DFT results

We ran hybrid DFT (HSE06) on germanium on the silicon site near the SiO2/Si3N4 interface (d = 0.9 Å from interface 2 into a-SiO2, first shell 1 N / 3 O) (remark: one site in one model; shallow levels aren't counted) and found that its stable charge with the Fermi level at the VBM of amorphous Si3N4 is 0.00 e and its stable charge with the Fermi level at the CBM of amorphous Si3N4 is -2 e.

We ran HSE06 on r²SCAN geometries on an O atom (bonded to 4 In at 2.11 to 2.53 Å) in In-Ga-Zn oxide (amorphous, 4:1:1 metal atomic ratio) (pristine structure from quench run 7) (remark: such values missed their lab check; a learned potential made the glass) and found that its quadrupole coupling C_Q of ¹⁷O is 2.82 MHz.